According to PET-OMAD-S (machine-learned potential), Rb substituting for Ba in BaSrSi4 (P2/m) (1 in 4) has a substitution energy of 1.46 eV. According to DFT-LDA, a (11-20)-oriented surface of Al2Ga3As2Sb3 (R3m) (4.3 Å slab) has a theoretical smallest direct gap of 1.465 eV.